## As• site back-bonded to two Ga and one As, near the interface of Al2O3 grown on As-terminated GaAs(001), 1.6 Å into the GaAs from interface 2, the lower As-terminated (001) face of GaAs against Al2O3, total charge 0, reaction: As• + NH3 → As-NH2 + H
LC-ωPBE results
remark: one path at one site in one model; the released atom ends up bonded, not free; an end point may not be fully relaxed; the path dips below its start; the reactants have a lower arrangement; not checked against measurements
energy of reaction (final minus initial state): -0.75 eV

## H-terminated Si(110) (one H per surface Si atom), etch step (*Si)(*SiH)2SiBr + HBr(g) → (*Si)(*SiH)SiBr2 + *SiH2 (HBr breaking the Si-Si chain bond), A_cell = 1.25 nm²
r2SCAN+rVV10 results
dipole moment change Δμ_z per cell (z pointing out of the surface, after minus before the step, any volatile product removed): -0.08 e Å

## Si3N4 on the polar faces of Al0.25Ga0.75N, N atom (bonded to 2 Si at 1.64 to 1.66 Å with an angle of 152°; 0.0 Å from the defect's centre; 3.5 Å into the amorphous Si3N4 from the interface at the N face (000-1) of Al0.25Ga0.75N) at an N dangling bond (backed by two Si) (charge -1; 3.5 Å into the amorphous Si3N4 from the interface at the N face (000-1) of Al0.25Ga0.75N) in a stack
HSE06 ΔSCF results
remark: atoms' shifts narrowly missed their lab check; one small model of the interface
N 1s binding energy shift with respect to the same atom without the defect: -2.61 eV

## bulk BAs (F-43m) in which Be substitutes for 6.25% of the B (N_Be = 2.3×10²¹ cm⁻³), periodic dopants in charge state q = 0, undoped lattice parameters from r2SCAN
r²SCAN results
remark: the same calculation in HSE06 missed its lab check
spin-orbit correction to the optical mass of the rigid-band host at equal hole concentration: 6 %

## Si DB (three Si back bonds) with the DB atom replaced by N near the SiO2/Si(001) interface, depth in Si = 0.8 Å, relative to interface 2
HISS results
remark: one site in one model; shallow levels aren't counted
most stable defect charge state with the Fermi energy at the top of the silicon valence band: 0.00 e
equilibrium defect charge for the Fermi level at E_C of Si: -1 e

## reaction Ta(CH3)3Cl2* → Ta(CH3)3Cl* + Cl* on Si-terminated TaSi2(10-12) precovered with 3.9 N(CH3)2 per nm², slab cell with a surface area of 1.53 nm²
harmonic transition-state theory on r2SCAN+rVV10//rev-vdW-DF2 results
remark: the same calculation in rev-vdW-DF2 missed its lab check on clean surfaces' barriers; may be too fast, as any rise to the separated fragments isn't counted
log10 of the rate constant of the forward reaction in s⁻¹ at 200 °C: -1.8
log10 of the rate constant of the forward reaction in s⁻¹ at 300 °C: 0.6
log10 of the rate constant of the forward reaction in s⁻¹ at 400 °C: 2.3
log10(s_r) at 300 °C, with s_r the reactive sticking coefficient without blocking by the layer: -12.2

## one Nb atom filling a single Si vacancy 0.4 Å beneath the Sc-terminated (010) facet of ScSi, lattice parameters c < a < b
r2SCAN+rVV10 on rescaled rev-vdW-DF2 geometries results
remark: the same calculation in rev-vdW-DF2 missed its lab check on pure metals
Nb-for-Si substitution energy vs. solid niobium and silicon: 3.49 eV
segregation energy ΔE_seg referenced to a like site 5.4 Å beneath the surface (negative values favour this site): -0.40 eV

## amorphous SiO2 with 4.1 F atoms/nm², C atom (bonded to 2 H, C and P) of intact adsorbed BuPO3H2, θ = 0.69 nm⁻²
r2SCAN ΔSCF on r2SCAN+rVV10 geometries results
remark: not checked against measurements; one small patch, and a learned potential made the glass; the surface is metastable, as it has a lower form
core-level C 1s binding-energy shift (relative to C bonded to 2 H, C and P in gaseous BuPO3H2): 0.92 eV
initial-state part of the C 1s shift (relative to C bonded to 2 H, C and P in gaseous BuPO3H2): 1.64 eV
final-state (screening) part of the C 1s shift (relative to C bonded to 2 H, C and P in gaseous BuPO3H2): -0.72 eV

## TaN(111)/Cu(111) contact (N-terminated rock-salt TaN, fcc Cu), stacking from bottom to top, 9:13 coincidence cell, strain ≤ 1.2%, close-packed rows rotated by 14° from one crystal to the next
r²SCAN results
remark: an idealized interface; a layer is distorted or partly rebuilt
net Bader charge per unit area on the bottom TaN layer: 2.0 e/nm²
net Bader charge per unit area of the upper Cu: -2.0 e/nm²

## cubic ZrN in Fm-3m, free-standing wire, 1.03 nm across and running along [100],, 32-atom Zr16N16 repeat unit
r²SCAN results
remark: this method missed its lab check on elements' work functions
work function Φ: 2.17 eV

## bare Ir(111), recoil ejection of Ir from the surface, kick along the outward normal to the Ir atom, which has 9 Ir-Ir bonds to the surface and is outermost, 0.76 nm² cell at 0 K
RPBE on r2SCAN geometries results
remark: the same calculation in r2SCAN missed its lab check on differences between elements' cohesive energies
energy to remove a neutral Ir atom to infinity without relaxation: 8.05 eV

## zero-bias MIM junction of FE Hf0.5Zr0.5O2(001) (Pca2_1) with Mo(110) on both sides, 8 cation planes thick, ordered alloy, bcc Mo strained to fit the film, abrupt single-domain model, polarization counted from cubic fluorite, with W in place of all the outermost cations and 1 O added for each outermost cation at its top interface, polarized away from the top interface
TASK on r2SCAN+rVV10 geometries results
remark: not checked against measurements; the film became distorted at an interface
electric field in the film perpendicular to the interfaces (positive in the polarisation direction): -6.3 MV/cm